First-principles data

Crystal	Space group	Case	Method	Remark	Result
PdNiSi	P31m	-	GGA-PBEsol	-	density of states within about 0.4 eV of the Fermi level 0.276 states/eV per atom
cubic K2SiF6	Fm-3m	Cs substituting for K, 1 in 8	RPBE	-	substitution energy 0.08 eV
WMo₃N₄	Cm	substitutional Sn on the W site (Sn_W) (site 1 of 2), 1/4 substitution	r2SCAN+SOC	-	density of states within about 0.4 eV of the Fermi level 0.353 states/eV per atom
copper (Cu)	-	(001) film, thickness ~11 Å, Au replacing the outermost Cu atoms	rSCAN	-	work function 5.09 eV
Fe2SSe	P4mm	sheet, 3 layers	r²SCAN	doubtful	density of states within about 0.2 eV of the Fermi level 0.569 states/eV per atom
AlGaN2	P4/mmm	-	GW (G0W0@PBEsol)	-	calculated band gap 2.45 eV
yttrium orthovanadate (YVO₄)	I4₁/amd	neutral vanadium-on-Y antisite defect, calculated in a cell of 36 atoms	GGA-PBEsol	-	mean outward shift of the defect site's first shell of neighbours -0.061 Å; largest shift of a host atom 0.467 Å
TaVC2	P4/mmm	(110) surface, 6.5 Å film	GGA-PBEsol	-	surface energy 1.65 J/m2
Ag₄B₃C	P-6m2	-	SevenNet-0 (machine-learned potential)	-	energy of formation 0.39 eV/atom
NbVO₅	Cc	-	HSE	-	calculated widest gap near the Fermi level 3.418 eV; calculated gap between filled and empty levels 3.418 eV
InAl3C3	P-6m2	neutral C vacancy (4-fold site), 28-atom cell, from the pure elements	GGA-PBEsol	-	defect formation energy -1.28 eV
orthorhombic perovskite rubidium niobate	-	neutral Rb vacancy (V_Rb), 30-atom supercell, referenced to the pure elements	BLYP	doubtful: it includes the strain energy of another functional's geometry	defect formation energy 3.55 eV